Computed values

We ran DFT (r2SCAN) on an O atom (bonded to 1 In and 3 Zn; 3.28 Å from the defect) at an O vacancy holding two H (charge 0; as two H on metals; the missing O was bonded to 4 In; nearest metals In at 2.3 Å, In at 2.6 Å, In at 2.6 Å, In at 2.8 Å and Zn at 3.0 Å) in a-In-Zn-O (cation ratio In:Zn = 1:2) (remark: such values missed their lab check; a learned potential made the glass) and found that its ¹⁷O C_Q is -2.35 MHz and its asymmetry parameter η of the electric field gradient tensor is 0.49.
We ran transition-state theory on RPBE on an isolated Ru atom on Co(0001) precovered with 1/4 monolayer of N (remark: not checked against measurements; the added element's arrangement is assumed; the prefactor is assumed, and may be tenfold off) and found that its hopping rate per path in the easiest direction at 25 °C is 100 s⁻¹, its hopping rate per path in the easiest direction at 100 °C is 19000 s⁻¹, its hopping rate per path in the easiest direction at 250 °C is 7.8e+06 s⁻¹ and its hopping rate per path in the easiest direction at 400 °C is 2.3e+08 s⁻¹.
We ran ωB97M-V//PBE0-D3(BJ) on the gas-phase reaction W((CH3)3CN)2(N(CH3)2)2 → W((CH3)3CN)(N(CH3)2)2 + (CH3)3CN (remark: not checked against measurements; a species has a lower, rearranged form) and found that its reaction enthalpy at 298 K is 503.7 kJ mol⁻¹.
When Cu₂KSe₂ in I4/mmm (structure optimized with r2SCAN) is calculated with PBEsol + Boltzmann transport with a constant mean free path (remark: the same calculation in r2SCAN missed its lab check; so anisotropic that a polycrystal's value can lie far from the mean), the initial slope dρ_H/dB of the ordinary Hall resistivity for B ∥ a at 295 K (negative if electron-like) is 6.10 ×10⁻¹⁰ m³/C, the initial slope dρ_H/dB of the ordinary Hall resistivity at 295 K for B ∥ c (negative if electron-like) is 2.04 ×10⁻¹⁰ m³/C and the low-field ordinary Hall constant at 295 K, averaged over field directions (positive if hole-like) is 4.75 ×10⁻¹⁰ m³/C.
When the fragmentation of adsorbed Al(CH₃)₂ClF into Al(CH₃)ClF and CH₃ adspecies on Al-terminated RuAl(100) is calculated with optB88-vdW//rev-vdW-DF2 (remark: the same calculation in rev-vdW-DF2 missed its lab check), the activation energy from the adsorbed reactant is 0.55 eV.
We ran one-shot HSE06 on r2SCAN+rVV10 orbitals and geometries on a free-standing HfO₂ slab (parent phase: antipolar orthorhombic Pbca, orientation: (011), cation layers: 8) (hkl in the 10.0 × 5.2 × 5.0 Å cell setting, 3 H₂O/72 Å² adsorbed on each face) (remark: not checked against measurements; sensitive to the arrangement of H) and found that its ionisation energy change ΔIE from the bare film (bulk band-edge reference, two-face average) is -0.11 eV.
When an O atom (neighbours Ga at 1.85 Å (which has 4 O), Ga at 1.97 Å (5 O), In at 2.13 Å (6 O); 2.36 Å from the defect) at an O vacancy holding one H (charge +1; as H on metal; the missing O was bonded to 2 Ga and 1 Zn; nearest metals Ga at 1.9 Å, Zn at 1.9 Å, Ga at 2.4 Å, Ga at 2.4 Å and Ga at 3.4 Å) in amorphous mixed oxide of indium, gallium and zinc in the atomic proportions 2:1:1 is calculated with DFT (r2SCAN) (remark: not checked against measurements; a learned potential made the glass; without the cell's charged background, about 0.2 eV higher per unit of positive charge; with the core hole its sign may differ), the O 1s BE shift (initial state only) vs. mean O BE of the defect-free film is 0.19 eV and the ΔE_B(O 1s, initial state) with respect to the same site in the defect-free cell is 0.46 eV.
We ran rev-vdW-DF2 on the band of the C-H stretch of CH bonded to two C and Hf (5 modes per cell) at the reacting site after the step N-H* + HfCp(NMe2)3 → N-Hf(C5H5)(NMe2)2* + HNMe2 on β-Si3N4(0001) with 6.0 NH2 and 6.0 NH per nm² (1.5 nm² cell) (remark: such values missed their lab check in r2SCAN+rVV10; the product may have lower forms) and found that its harmonic vibrational frequency (intensity-weighted average) is 3148 cm⁻¹.
When crystalline germanium (Fd-3m) doped to 1.4×10²¹ cm⁻³ with substitutional boron (3.12 atomic percent) (periodic charge-neutral doping, pristine r2SCAN lattice constants, SOC not included, using the L-valley conduction band edge) is calculated with HSE06 on r2SCAN geometries (remark: not checked against measurements), the rms hole–impurity matrix element times supercell volume at momentum transfer 0.78 Å⁻¹, 0.40 eV from the band edge is 26 eV Å³.
When the reaction Hf(NMe2)4 → Hf(NMe2)3* + NMe2* (Hf(NMe2)4 = tetrakis(dimethylamido)hafnium) on bare platinum(111) (10 Pa gas pressure, 1.07 nm² cell) is calculated with transition-state theory on rev-vdW-DF2//r2SCAN+rVV10 (remark: this method missed its lab check on sticking probabilities; a higher saddle may lie on the way; crowded by its periodic images; its electronic state is in doubt; with estimated vibrations), the log10 of the surface reaction rate constant relative to the adsorbed state, k in s⁻¹, T = 250 °C is 3.7.
When zinc blende AlN with Lu on 41.7% of the cation sites (stress-free, one quasi-random Al28Lu20N48 cell) is calculated with DFT (r2SCAN) (remark: not checked against measurements), the energy difference from the wurtzite phase, E − E_wurtzite is 101.6 meV per formula unit.
When the gas-phase reaction AlMe2(StBu) → AlMe2 + StBu is calculated with CCSD(T)//PBE0-D3(BJ) (remark: not checked against measurements), the bond dissociation enthalpy at 298 K is 386.6 kJ mol⁻¹.
When the RuF₂ + F channel of gas-phase RuF₃ dissociation is calculated with B2GP-PLYP-D3(BJ)//ωB97X-D3(BJ) (remark: not checked against measurements), the ΔE_diss(0 K) is 3.11 eV.
When the reaction Si2H6(g) → Si2H5* + H* (dissociative adsorption) at the two atoms of one dimer (bare Ge and bare Ge) on bare (2×1) surface of three epitaxial Ge layers on Si(001) (A = 2.36 nm² per surface cell) is calculated with r2SCAN+rVV10, the interatomic distance of the newly created Si-Ge bond in the reaction product is 2.38 Å and the interatomic distance of the newly created H-Ge bond in the reaction product is 1.54 Å.
When CdCu₂Zr in Fm3̄m is calculated with DFT (r2SCAN), the lattice parameter a is 6.352 Å.
We ran rev-vdW-DF2 on Ta(NH₂)F adsorbed on (101̄1)-oriented ε-TaN terminated by nitrogen atoms and found that its net Bader charge of the adsorbate is 0.53 e, its ΔWF on adsorption, 1.12 nm² per adsorbate is 0.03 eV and its maximum harmonic vibrational wavenumber of the adsorbate is 3417 cm⁻¹.
When an isolated pair of neutral Kr and Hf atoms (lowest electronic state found) is calculated with scalar-relativistic r2SCAN, the HOMO eigenvalue at an interatomic distance of 1.4 Å is -3.21 eV, the HOMO eigenvalue at an interatomic distance of 1.5 Å is -2.92 eV, the HOMO eigenvalue at an interatomic distance of 1.6 Å is -2.75 eV, the HOMO eigenvalue at an interatomic distance of 1.8 Å is -2.86 eV, the HOMO eigenvalue at an interatomic distance of 2 Å is -2.97 eV and the HOMO eigenvalue at an interatomic distance of 2.2 Å is -2.98 eV.
We ran ωB97M-V//ωB97X-D3(BJ) on the gas-phase dissociative electron attachment e⁻ + Si(nPr)Cl2 → SiCl2⁻ + nPr (remark: not checked against measurements) and found that its reaction threshold energy from thermochemistry at 0 K is 0.70 eV.
When the abstraction SiH₂Cl₂(g) + Cl(g) → SiHCl₂(g) + HCl(g) is calculated with r2SCAN-D4//ωB97X-D3(BJ), the enthalpy of reaction at 298 K is -63.9 kJ mol⁻¹.
We ran DFT (r2SCAN) on an In atom (bonded to 5 O; 3.88 Å from the defect) at interstitial H (charge -1; as a hydroxyl; nearest metals Zn at 2.5 Å, In at 2.5 Å, In at 2.5 Å, In at 2.7 Å and Zn at 2.9 Å) in amorphous mixed oxide of indium, gallium and zinc in the atomic proportions 4:2:3 (remark: not checked against measurements; a learned potential made the glass; it may ionize in a larger cell; metals trap two of the electrons, and in HSE06 such forms are almost never as stable as charge +1; without the cell's charged background, about 0.2 eV higher per unit of positive charge; with the core hole its sign may differ) and found that its In 1s BE shift (initial state only) vs. mean In BE of the defect-free film is 0.09 eV and its ΔE_B(In 1s, initial state) with respect to the same site in the defect-free cell is -0.31 eV.
When tetragonal (P42/nmc) ZrO₂:Cd with Cd at a cation-site fraction of 6.25% and compensating V_O at an O-site fraction of 3.12% (relaxed lattice parameters and positions (zero stress), one Zr₃₀Cd₂O₆₂ SQS, no configurational averaging) is calculated with hybrid DFT (HSE06) (remark: not checked against measurements; the tetragonal cell is distorted, and is tetragonal only on average), the direction-averaged optical permittivity is 4.64.
When acac adsorbed on Co/Si-terminated CoSi2(110) (acac: acetylacetonate) is calculated with optB88-vdW//rev-vdW-DF2 (remark: the same calculation in rev-vdW-DF2 missed its lab check), the formation energy relative to CH₄(g), H₂O(g) and H₂(g) is 3.37 eV.
When InP in F4̄3m ((110)[11̄0] shear loading, all other σ_ij = 0) is calculated with RPBE (remark: the same calculation in r2SCAN missed its lab check; another distortion may set in much earlier), the theoretical shear strength at the first true-stress peak is 5.32 GPa.
We ran r2SCAN on r2SCAN+rVV10 geometries on an O atom (in C9H10O3Ru; bonded to C, and to Ru of the surface) of reacted tricarbonyl(2,3-dimethylbutadiene)ruthenium (split into C8H10O2Ru (on Ru) and CO (on Ru)) on clean (0001) surface of ruthenium (surface coverage 0.99 nm⁻²) (remark: other products may be lower) and found that its ground-state Bader charge of O is -1.12 e, its O Bader charge (core-hole state, incl. hole charge) is -0.76 e and its Bader electron gain ΔN of the adsorbate in response to core ionization (overestimates the transferred charge) is 0.87.